DFT results

We ran DFT-PBEsol on AlO6ScY2 [R-3] (remark: without LO-TO splitting) and found that its highest phonon wavenumber at q = 0 (without LO–TO splitting) is 714 cm⁻¹.
We ran PET-OMat-S (machine-learned potential) on Ca4PSn [P4/mmm] (remark: without LO-TO splitting) and found that its highest phonon wavenumber at q = 0 (without LO–TO splitting) is 205 cm⁻¹.
When BiC2GeHf4 [P-6m2] is calculated with DFT-PBEsol (remark: without LO-TO splitting), the highest phonon wavenumber at q = 0 (without LO–TO splitting) is 594 cm⁻¹.
We ran DFT-PBEsol on CaSbSr [I4/mmm] (remark: without LO-TO splitting) and found that its highest phonon wavenumber at q = 0 (without LO–TO splitting) is 213 cm⁻¹.
We ran MACE-MPA-0 (machine-learned potential) on BGa4NP4 [Cm] (remark: without LO-TO splitting) and found that its highest phonon wavenumber at q = 0 (without LO–TO splitting) is 630 cm⁻¹.
When MoO8TiV2 [Cmm2] is calculated with DFT-PBEsol (remark: without LO-TO splitting), the highest phonon wavenumber at q = 0 (without LO–TO splitting) is 709 cm⁻¹.
We ran PET-MAD-S 1.6 (machine-learned potential) on Au9Ca3Sn2 [C2/m] (remark: doubtful: it relaxed to a cell whose proportions differ from the given one's by over 8%; without LO-TO splitting) and found that its highest phonon wavenumber at q = 0 (without LO–TO splitting) is 176 cm⁻¹.
When Au8GeIn2 [Immm] is calculated with PET-MAD-S 1.6 (machine-learned potential) (remark: without LO-TO splitting), the highest phonon wavenumber at q = 0 (without LO–TO splitting) is 145 cm⁻¹.
When TeY5 [P4/mmm] is calculated with DFT-PBEsol (remark: without LO-TO splitting), the highest phonon wavenumber at q = 0 (without LO–TO splitting) is 160 cm⁻¹.
When MnFe3Co2 [Cmmm] is calculated with PET-OMat-S (machine-learned potential) (remark: without LO-TO splitting), the highest phonon wavenumber at q = 0 (without LO–TO splitting) is 298 cm⁻¹.
When Br6NaRb2Rh [P-3m1] is calculated with DFT-PBEsol (remark: without LO-TO splitting), the highest phonon wavenumber at q = 0 (without LO–TO splitting) is 253 cm⁻¹.
We ran SevenNet-l3i5 (machine-learned potential) on Rb2SbF5 [Cmcm] (remark: without LO-TO splitting) and found that its highest phonon wavenumber at q = 0 (without LO–TO splitting) is 523 cm⁻¹.
We ran MACE-MPA-0 (machine-learned potential) on Fe4RuZr5 [P4/mmm] (remark: without LO-TO splitting) and found that its highest phonon wavenumber at q = 0 (without LO–TO splitting) is 237 cm⁻¹.
We ran MACE-MPA-0 (machine-learned potential) on Rh4PtGa5 [P4/mmm] (remark: without LO-TO splitting) and found that its highest phonon wavenumber at q = 0 (without LO–TO splitting) is 209 cm⁻¹.
We ran PET-OMat-S (machine-learned potential) on La2CoPtO6 [P21/c] (remark: without LO-TO splitting) and found that its highest phonon wavenumber at q = 0 (without LO–TO splitting) is 569 cm⁻¹.
When Co2Ni3Pd2 [Imm2] is calculated with SevenNet-0 (machine-learned potential) (remark: without LO-TO splitting), the highest phonon wavenumber at q = 0 (without LO–TO splitting) is 249 cm⁻¹.